Si2Cl6 adsorbed on Si-terminated PtSi(011) (axes b < a < c) precovered with 3.8 CH3 per nm², lateral cell area: 1.58 nm² by rev-vdW-DF2 -> length of the longest Cl-Si bond within the adsorbed species 2.05 Å, intramolecular Si–Si bond length of the adsorbed species 2.34 Å
a-InGaZnO4, In atom (neighbours O at 2.05, 2.12, 2.14, 2.28 and 2.36 Å; H at 1.99 Å; nearest metal Zn at 2.94 Å; 1.99 Å from the defect) at an O vacancy holding one H (charge 0; as H on metal; the missing O was bonded to 3 In and 1 Zn; nearest metals Zn at 1.8 Å, In at 2.2 Å, In at 2.4 Å, In at 2.4 Å and Ga at 3.7 Å) by HSE06 on r²SCAN geometries (remark: a learned potential made the glass; it may ionize in a larger cell; this form is never the stable one in HSE06) -> atomic s spin population ρs in the PAW sphere 0.021 electrons, spin-up minus spin-down p occupancy of the atom's PAW sphere 0.018 electrons, d-orbital spin population in the atom's PAW sphere 0.005 electrons
bare monoclinic HfO2(-111), O atom (bonded to C, and to Hf of the surface; O-C 1.19 Å, O-surface Hf 2.32 Å) of intact adsorbed CoCp(CO)2, coverage 0.76 per nm² by r²SCAN+rVV10 -> vertical distance above the highest heavy atom of the adsorbate-free surface 0.8 Å
2H-MoS2 (space group P63/mmc) with Cl replacing 1% of the S atoms (3.7×10²⁰ cm⁻³), bulk van der Waals crystal, ordered neutral dopants, lattice fixed at undoped-host r2SCAN+rVV10 values, m (Cs) site, without spin-orbit coupling by LAK on r²SCAN+rVV10 geometries (remark: not checked against measurements; another form is close in energy, and other methods may prefer it) -> Cl contribution to the conduction band minimum 1.4 %, exchange splitting of the conduction band minimum (minority minus majority spin) -0.001 eV
Zn substituting for Ta in amorphous Ni50Ta50, averaged over sites by RPBE on r²SCAN geometries (remark: the same calculation in r2SCAN missed its lab check; a learned potential made the glass; only 2 sites gave a value; sites were chosen for an easy hop of the host's atom) -> relative activation energy for vacancy hopping vs Ta (barrier difference less binding) 0.00 eV
NH3(ad) → NH2(ad) + H(ad) on Cp/Ir(111) (Cp precoverage 1.2 × 10¹⁴ cm⁻²), lateral cell area: 1.61 nm² by harmonic transition-state theory on rev-vdW-DF2 (remark: this method missed its lab check on clean surfaces' barriers) -> log10 k_fwd (s⁻¹) at 200 °C 1.5, log10 k_fwd (s⁻¹) at 300 °C 3.4, log10 k_fwd (s⁻¹) at 400 °C 4.8, common logarithm of the rate constant of the back reaction in s⁻¹ per site, at 300 °C and unit coverages 5.4
a-In2O3, O atom (bonded to 3 In; to 4 In without the defect; 3.63 Å from the defect) at interstitial H (charge +1; as a hydroxyl; nearest metals In at 2.4 Å, In at 2.7 Å, In at 2.7 Å, In at 2.8 Å and In at 2.8 Å) by LAK on r²SCAN geometries (remark: such values missed their lab check; a learned potential made the glass) -> C_Q(¹⁷O) 3.21 MHz
a-In-Ga-O (cation ratio In:Ga = 1:5), O atom (bonded to 1 In and 2 Ga at 1.84 to 2.24 Å), defect-free, melt-quenched sample 3 by r²SCAN with semicore states (remark: such values missed their lab check; a learned potential made the glass) -> C_Q(¹⁷O) 5.37 MHz
a-InGaZnO (In:Ga:Zn = 1:1:4), Zn atom (neighbours O at 1.92, 2.00 and 2.02 Å; H at 1.67 Å; nearest metal Zn at 2.86 Å; 1.67 Å from the defect) at interstitial H (charge -1; as H on metal; nearest metals Zn at 1.7 Å, In at 2.0 Å, Zn at 2.8 Å, In at 3.3 Å and Zn at 3.4 Å) by r²SCAN ΔSCF (remark: not checked against measurements; a learned potential made the glass; usually not the lowest form at this charge; without the cell's charged background, about 0.2 eV higher per unit of positive charge) -> Zn 2p XPS binding energy shift vs. the mean over Zn atoms in the defect-free film 0.20 eV
zinc-blende InP (space group F-43m), Cr on In's site, in its lowest form at each charge by DFT-r2SCAN -> (0/-) defect level above the top of the valence band 0.84 eV, pressure derivative of the (0/-1) level position above the valence-band maximum 17 meV/GPa, pressure coefficient of the energy separation from the (0/-1) level up to the CBM 68 meV/GPa [experimental value: InP (F-43m): defect level above the valence band 0.94 eV (for Cr, single acceptor (0/-))]
W2C (space group P-31m), gallium replacing tungsten (Ga_W), rich limits from the elemental reference phases or the onset of spontaneous vacancy formation, neglecting secondary compound phases by DFT-r2SCAN (remark: not checked against measurements) -> solution energy of Ga under W-rich conditions, relative to bulk Ga 1.62 eV, solution energy of Ga under C-rich conditions, relative to bulk Ga 1.57 eV
the reaction SiHF2* → SiHF* + F* on Co/Si-terminated CoSi2(110) by r²SCAN+rVV10//rev-vdW-DF2 (remark: the same calculation in rev-vdW-DF2 missed its lab check) -> intrinsic activation energy of the surface step, from the adsorbed reactant 0.77 eV